Crystal & Space group & System & Functional & Remark & Result & observed \\
\hline
orthorhombic Ge5Si(0 1 0) surface & Imm2 & 18.2-Å-thick slab passivated with hydrogen & PBE & - & surface energy γ relative to the bulk crystal and gas-phase H2 0.356 J m-2 & - \\
trigonal ordered Cd0.5Hg0.5Se(11-20) surface & P3m1 & film thickness 6.6 Å & LDA & doubtful: it includes the strain energy of another functional's geometry & γ_surf 0.3 J m-2 & - \\
epsilon-Fe(10-10) surface & - & film thickness 17.0 Å & PBE & doubtful & γ_surf 3.3 J m-2 & Fe (α (bcc), Im-3m): mean surface energy = 2.2 J/m² \\
orthorhombic PtIrGeSi(0 1 0) surface & Pmn21 & film thickness 11.0 Å & optB86b-vdW & - & electronic density of states near the Fermi level (within about 0.2 eV) 0.556 states/eV per atom & - \\